Computed values

formula	space group	system	functional	remark	result
Ga2Si4O11	P-1, No. 2	in the Al2Si4O11 lattice	HSE06+D3	-	theoretical band gap 5.73 eV
CaSbTe2F	P4/nmm, No. 129	-	rev-vdW-DF2	-	volumetric mass density 5.373 g/cc; mean NN distance 2.698 Å; a 4.210 Å; cell parameter along the c axis 15.20 Å; mean distance between the Te site and its first-shell neighbors 2.983 Å
Zr4Ta4SiGe3	Pm, No. 6	in the Zr4Mo4SiGe3 lattice	BLYP	-	DOS near EF (about ±0.4 eV) 0.551 states/eV per atom
FeAlGe	P42/mmc, No. 131	-	vdW-DF3-opt1	-	average volume per atom 14.4 Å^3/atom
CuZrF6	I4/m, No. 87	-	SevenNet-0 (machine-learned potential)	doubtful: it includes the strain energy of another functional's geometry	E_form -2.79 eV atom⁻¹
WRu8	I4/mmm, No. 139	-	HSE03	-	theoretical band gap 0.00 eV
SrAl2O4	P21, No. 4	under biaxial strain of -0.5% in the (100) plane	DFT (PBEsol)	doubtful	hole effective mass (harmonic mean over directions) 4.463 m_e
Hf2FeN	R-3m, No. 166	-	MACE-MPA-0 (machine-learned potential)	without LO-TO splitting	highest Γ-point phonon frequency 325 cm⁻¹
zinc blende MnTe	-	under biaxial strain of +1.5% in the (111) plane	r2SCAN meta-GGA	-	net magnetization 2.50 μB/atom
InGeP	P3m1, No. 156	under biaxial strain of -1.5% in the (0001) plane	PET-OMat-S (machine-learned potential)	-	E_strain 4.741 meV per atom; direction-averaged in-plane stress σip (positive for tension) -2.009 GPa
Ca2LuAgTe4	P2/m	-	DFT (PBEsol)	doubtful: the gap is so narrow that the bands may be inverted	me* 0.31 m_e
Pd3Mg7	Im-3m, No. 229	-	DFT (PBEsol)	doubtful	DOS near EF (about ±0.4 eV) 0.373 states/eV per atom
γ-N	-	-	rev-vdW-DF2	doubtful	a 3.948 Å
ScAl3B2N6	P3m1, No. 156	external pressure of 10 GPa	SCAN	-	average volume per atom 9.1 Å^3/atom
MnPd	P4/mmm	+0.75% uniaxial strain along [001]	DFT-LDA	-	theoretical band gap 0.00 eV
InAl4P4Sb	R3m, No. 160	under biaxial strain of +2% in the (0001) plane	PET-OMAD-S (machine-learned potential)	-	E_strain 8.079 meV per atom; direction-averaged in-plane stress σip (positive for tension) 2.726 GPa
CaPb4Te5	I4/m	-	PET-OMat-S (machine-learned potential)	-	E_form -0.66 eV atom⁻¹
delafossite AgInO2	-	-	DFT (PBEsol)	-	lowest zone-center optical phonon frequency (negative if imaginary) 84.17 cm⁻¹
CrNiF6	R-3, No. 148	under biaxial strain of -2% in the (0001) plane	r2SCAN meta-GGA	-	average volume per atom 11.1 Å^3/atom
C8H12	C2/c, No. 15	external pressure of 4 GPa	GLLB-SC	-	me* 1.16 m_e
Pb3ZrTiRuO9	Amm2, No. 38	under biaxial strain of +2.4% in the (100) plane	HSE06 hybrid DFT	-	theoretical band gap 0.00 eV
In4O3	I4/mmm, No. 139	-	WC	-	E_form -0.80 eV atom⁻¹
Co3Pd2Ge3	P3m1, No. 156	in the Co3Pd2Ni3 lattice	r2SCAN meta-GGA	-	DOS near EF (about ±0.2 eV) 0.476 states/eV per atom; spin polarization P close to the Fermi level -23.57 %; largest single-site spin moment (m_max) 1.578 μB
CdInBiTe	R3m	-	SevenNet-0+D3(BJ) (machine-learned potential)	without LO-TO splitting	highest Γ-point phonon frequency 149 cm⁻¹